First-principles data

With PBEsol ΔSCF on r²SCAN+rVV10 geometries, we obtain for a surface Zr atom (bonded to 6 O, and to C of the adsorbate; 1.6 Å below the adsorbate-free surface's top heavy atom) beside intact adsorbed pyrrole on ZrO<sub>2</sub>(-111) (monoclinic, hydroxylated, bridging OH at 4.5 nm⁻²) (adsorbate coverage of 0.75 per nm²) (remark: its lab check passed, but had no case like this; less sure for a transition metal in a compound) a Zr 3d5/2 core-level shift with respect to the substrate line of -0.21 eV. Calculations on the reaction Ni(tmeda)Cl2* + AlI3* → Ni(tmeda)Cl* + AlClI3* on Al-terminated NiAl(100) (tmeda: tetramethylethylenediamine) with r²SCAN+rVV10//rev-vdW-DF2 (remark: this method puts whole depositions too far uphill; an adsorbate has partly split) yield a ΔE<sub>r</sub> (each adsorbed species calculated separately) of -0.36 eV. Calculations on the band of the wag of CH2 bonded to two C (mixed with the C-C stretch of CH2 bonded to two C; C-C stretch of CH bonded to two C and Ru; the lower in wavenumber of 2 such; one mode per cell) at the reacting site after the step Ru(chd)(CO)3 → Ru(chd)(CO)2* + CO (chd = 1,3-cyclohexadiene) on β-Si3N4(0001) with 6.0 NH2 and 6.0 NH per nm² (1.5 nm² cell) with rev-vdW-DF2 (remark: not checked against measurements; the product may have lower forms) yield an IR band intensity per simulation cell (electric field along the surface normal) of 0.7 km/mol. Calculations on a single adsorbed copper atom on (111)-oriented silver strained 1.5% in biaxial tension with transition-state theory on PBEsol with r²SCAN+rVV10's prefactor (remark: not checked against measurements; only a scale, as the barrier is under 3 kT) yield a jump rate per path along the easiest diffusion direction at 100 °C of 1.2e+11 s⁻¹, a jump rate per path along the easiest diffusion direction at 250 °C of 2.8e+11 s⁻¹ and a jump rate per path along the easiest diffusion direction at 400 °C of 4.3e+11 s⁻¹. Calculations on Rh_3/Ge(100)-p(2×2), clean, asymmetric dimers (putative global minimum, including any reaction with the surface) with r²SCAN+rVV10 (remark: an atom lies within the surface; the lowest form lies wholly beneath the top layer; it reacts with the surface, and a lower structure may well be missing) yield a cluster net spin magnetic moment from Hirshfeld analysis of 0.1 μB and an E<sub>adh</sub>, frozen free-cluster reference (positive = bound) of 14.61 eV. With r²SCAN+rVV10, we obtain for the band of the Si-O stretch of OH bonded to Al and Si (mixed with the Al-O stretch of OH bonded to Al; one mode per cell) at the reacting site after the step Al-O-H* + Hf(NMe2)4 → Al-O-Hf(NMe2)3* + HNMe2 (earlier: AlMe3 monomer binds at O-H and loses Me as CH4, then H2O replaces the grafted group's Me with OH, releasing CH4 (twice)) on (101) surface of α-cristobalite SiO<sub>2</sub> with 4.9 Q³ silanols/nm² (1.6 nm² per periodic cell) (remark: not checked against measurements; the product may have lower forms; less sure, as it couples to atoms that were held) an IR band intensity per simulation cell (electric field along the surface normal) of 18 km/mol. Calculations on interstitial H at the As core of the vacancy-type Frank partial dislocation in gallium(III) arsenide (No. 216) (b = 1/3⟨111⟩, line direction ⟨110⟩, stacking fault on (111), lowest-energy core structure found, one defect per 16.0 Å of dislocation line) with HSE06 on r²SCAN geometries (remark: the same calculation in r2SCAN missed its lab check in Si; the clean core has a lower form, which was corrected for; includes the potential of a charged line, which depends on the cell) yield a defect–dislocation interaction energy at defect charge q = +1, with attraction counted as positive of 1.46 eV and a defect–dislocation interaction energy at defect charge q = -1, with attraction counted as positive of 1.65 eV. With RPBE//r²SCAN+rVV10, we obtain for the reaction O-ZnCl* + H2O → O-Zn(OH)* + HCl (co-reactant's ligand exchange; following O-H* + ZnCl2 → O-ZnCl* + HCl; the grafted Zn is bonded to one O and one OH of the surface) on hydroxylated wurtzite ZnO(0001), with 5.6 bridging OH per nm² (1.08 nm² cell) (remark: r2SCAN+rVV10 missed its lab check on barriers; a higher saddle may lie on the way; a lower path may exist; other bonds change too; the barrier may be largely the molecule's release from another site; the polar slab has an unscreened field; the products lie above the transition state; the reference surface relaxed to a lower form; the saddle covers only part of the step; the surface rearranged as it relaxed) an activation energy from the adsorbed state of 1.09 eV, an E<sub>TS</sub> relative to the separated reactants of 0.28 eV and an overall activation energy (maximum energy increase from any state to any later state, including desorption) of 1.82 eV. Calculations on the reaction SiH3N(CH3)2* → SiH2N(CH3)2* + H* on Si-terminated Mo3Si(110) precovered with 3.7 N(CH3)2 per nm² (1.35 nm² cell) with harmonic transition-state theory on RPBE//rev-vdW-DF2 (remark: the layer rearranges into a higher form than its reference, and a lower one may exist; the search may have missed a lower arrangement of the layer; any barrier to entering the layer is left out; may be too fast, as any rise to the separated fragments isn't counted) yield a decadic logarithm of the reactive sticking coefficient at 300 °C in the absence of blocking by the layer of -5.1. Calculations on the Y-O pair (Y<sub>Al</sub>–O<sub>N</sub>) in wurtzite aluminum nitride (No. 186) (charge state -1) with DFT (r2SCAN) (remark: such values missed their lab check) yield a N 1s E<sub>B</sub>(defective) − E<sub>B</sub>(pristine) in the initial-state picture for an atom 2.6 Å from the defect centre of -1.04 eV, an initial-state N 1s BE shift vs. the perfect crystal (avg. of 2 atoms, 3.0 Å from defect center) of -0.91 eV, an initial-state N 1s BE shift vs. the perfect crystal (avg. of 2 atoms, 3.1 Å from defect center) of -0.98 eV, a N 1s E<sub>B</sub>(defective) − E<sub>B</sub>(pristine) in the initial-state picture for an atom 3.3 Å from the defect centre of -0.28 eV, an initial-state N 1s BE shift vs. the perfect crystal (avg. of 2 atoms, 3.5 Å from defect center) of -0.24 eV and a N 1s E<sub>B</sub>(defective) − E<sub>B</sub>(pristine) in the initial-state picture for an atom 4.5 Å from the defect centre of -0.63 eV. With TASK on r²SCAN geometries, we obtain for diamond (Fd-3m) with 3.12% of the C atoms replaced by As (5.5×10²¹ cm⁻³) (neutral dopants in a periodic supercell, undoped r2SCAN lattice parameters, without SOC) (remark: not checked against measurements) a free-electron density normalized to the dopant density (n/N<sub>dop</sub>) of 1. Calculations on cleavage through a sheet of Ni on Ir sites in the (111) plane of Ir (Fm-3m) (3.91 Ni per nm² or 1 per 4 primitive cells of the plane, neutral cell, cut between atomic planes 2.22 Å apart) with DFT (r2SCAN) (remark: r2SCAN probably overstates the clean faces' magnetism) yield a decohesion energy without relaxation at a separation of 0.25 Å beyond the equilibrium interplanar spacing of 0.547 J m⁻², a decohesion energy without relaxation at a separation of 0.45 Å beyond the equilibrium interplanar spacing of 1.343 J m⁻², a decohesion energy without relaxation at a separation of 0.65 Å beyond the equilibrium interplanar spacing of 2.148 J m⁻², a decohesion energy without relaxation at a separation of 0.9 Å beyond the equilibrium interplanar spacing of 3.009 J m⁻², a decohesion energy without relaxation at a separation of 1.4 Å beyond the equilibrium interplanar spacing of 4.132 J m⁻² and a decohesion energy without relaxation at a separation of 2.2 Å beyond the equilibrium interplanar spacing of 4.853 J m⁻². With optB88-vdW//rev-vdW-DF2, we obtain for the reaction Ni(dmap)2* → Ni(dmap)* + dmap* on Ni/Si-terminated NiSi(111) precovered with 2.6 H per nm² (1.54 nm² cell, dmap: 1-dimethylamino-2-propoxide) (remark: the same calculation in rev-vdW-DF2 missed its lab check on clean surfaces' barriers) a forward activation barrier from the adsorbed reactant of 0.29 eV and a transition-state energy relative to the gas-phase reactant of -3.85 eV. Calculations on an ordered monolayer of the carboxylic acid C7H6O2 (R-COOH → RCOO* + H*, R = phenyl, H* on a surface anion) on uncoated rutile-phase TiO<sub>2</sub>(110) with BEEF-vdW on rev-vdW-DF2 geometries (remark: not checked against measurements; sensitive to the slab's thickness; a small difference, which magnifies errors; at one density or more, not every molecule is bonded to the surface; at one density or more, protons moved, so the layer isn't quite the equation's product) yield a differential reaction energy per molecule from 3.49 to 5.23 molecules/nm² (negative = favorable) of -0.8 eV. Calculations on the Ti-Cl pair (Ti<sub>Si</sub>–Cl<sub>C</sub>) in 4H-silicon carbide (4H polytype, charge -1, spin 1, on the quasi-cubic site of C and the quasi-cubic site of Si, about Cs symmetry, nucleus: Ti with 4 C at 2.05 to 2.47 Å and 1 Cl at 2.37 Å, part of the defect and with the most spin) with DD-PBE0 on HSE06 geometries (remark: transition-metal guests' couplings missed their lab check; the orbital term is left out, and may be large) yield an A<sub>dip</sub>(⁴⁷Ti) (A∥ = A<sub>iso</sub> + 2A_dip) of -4.49 MHz. Calculations on an ordered monolayer of the alcohol C8H18O (R-OH → RO* + ½ H2, R = octyl) on Cu(100) (clean surface) (molecules packed at 5.26 per nm², 2 to a cell) with optB88-vdW on rev-vdW-DF2 geometries (remark: this kind of calculation missed its lab check; such changes were mostly too negative; noisy by about 0.05 eV) yield a work function shift ΔΦ on coating of -1.25 eV. With DD-PBE0 on HSE06 geometries, we obtain for substitutional Cd in carbon (No. 227) (charge +1, spin 3/2, about Td symmetry, nucleus: C with 4 C at 1.54 to 1.56 Å, 2.55 Å from the atom with the most spin, mean of 12 alike) a carbon-13 contact hyperfine coupling of 2.75 MHz, an anisotropic ¹³C HFC A<sub>aniso</sub> (A∥ = A<sub>iso</sub> + 2A_aniso) of -0.38 MHz and a net spin within the atom's Voronoi cell of 0.014 electrons. Calculations on the aqueous WO<sub>2</sub>(OH)-OWO<sub>2</sub>OH + F⁻ reaction (W–O cleavage, WO<sub>3</sub> cluster model) (plus 3 explicit H2O, etchant conc. 1 M, route beginning with attachment of the incoming group to the metal) with ωB97M-V/C-PCM//B3LYP-D4 (remark: this method missed its lab check; includes the metal's uptake of water; the metal may hold too few waters; forms with a further bridge, which can be much lower, were left out) yield a complexation free energy at 25 °C (reactant complex minus separated reactants) of -89.0 kJ mol⁻¹, a ΔG of TS1 for W-F bond formation at 25 °C with respect to the separate reactants of -87.2 kJ mol⁻¹, a relative Gibbs energy ΔG of the intermediate (bond uncleaved, incoming non-water group bound to the metal, 25 °C, separated reactants as zero) of -119.3 kJ mol⁻¹ and a ΔG of the product complex vs. separated reactants (25 °C) of -94.9 kJ mol⁻¹. Calculations on the recoil ejection of SiHCl from the surface of hydrogen-terminated Si<sub>0.5</sub>Ge<sub>0.5</sub> (100)-(2×1) with singly capped dimer atoms, modified by adding 3.3 × 10¹⁴ cm⁻² of HCl (whole SiHCl group kicked along the outward surface normal, 2 Si–Ge bonds to the surface, group's Si atom 3.49 Å below the topmost atom, 1.22 nm² cell, 0 K) with DFT (r2SCAN) (remark: not checked against measurements) yield an unrelaxed removal energy of neutral SiHCl (all atoms fixed) of 4.04 eV. Calculations on the Sc-Cd pair (Sc<sub>Ga</sub>–Cd<sub>Ga</sub>) in wurtzite gallium(III) nitride (charge 0, spin 1/2, about Cs symmetry, nucleus: Cd with 4 N at 2.14 to 2.28 Å, part of the defect, 2.28 Å from the atom with the most spin) with r²SCAN on HSE06 geometries (remark: the isotropic part lacks core polarization) yield an A<sub>iso</sub>(¹¹¹Cd) of 283 MHz and a ¹¹¹Cd dipolar hyperfine constant A<sub>dip</sub> (A∥ = A<sub>iso</sub> + 2A_dip) of -36.1 MHz. Calculations on the Si-N pair (Si<sub>Ga</sub>–N<sub>P</sub>) in 3C-gallium(III) phosphide (energetically preferred configuration in each charge state) with DD-r²SCAN (remark: not checked against measurements) yield an elastic dipole P at charge 0, with P<sub>ij</sub> = P δ<sub>ij</sub> (positive for expansion of the host) of -13.4 eV. Calculations on N2H4 adsorbed on hydroxylated β-Ga2O3(010), with 5.8 terminal OH and 5.8 bridging OH per nm² (coverage 0.73 per nm², intact) with r²SCAN+rVV10 (remark: not checked against measurements) yield an adsorption energy, negative when adsorption is favourable of -1.57 eV. With binary-encounter-Bethe (BEB) theory on G0W0 levels//ωB97X-D3(BJ), we obtain for gaseous Me2O (name: dimethyl ether) (remark: not checked against measurements) a total electron ionization cross section at 100 eV of 7.74 Å², a total electron ionization cross section at 200 eV of 6.32 Å², a total electron ionization cross section at 500 eV of 3.78 Å² and a total electron ionization cross section at 1000 eV of 2.31 Å². With DD-PBE0 on HSE06 geometries, we obtain for the Si-Sc pair (Si<sub>Hf</sub>–Sc<sub>Hf</sub>) in ferroelectric orthorhombic hafnia (charge 0, spin 1/2, about C1 symmetry, nucleus: O with 1 Si at 1.77 Å, 1 Sc at 2.57 Å and 1 Hf at 2.65 Å, with the most spin) (remark: a lower, rearranged state exists; the electron may be partly the host's own) an isotropic hyperfine interaction with the oxygen-17 nucleus of -47.0 MHz, a ¹⁷O dipolar hyperfine coupling T (A∥ = a<sub>iso</sub> + 2T) of -119 MHz, a ¹⁷O quadrupolar coupling constant C<sub>Q</sub> of -11.9 MHz and a net spin within the atom's Voronoi cell of 0.768 electrons.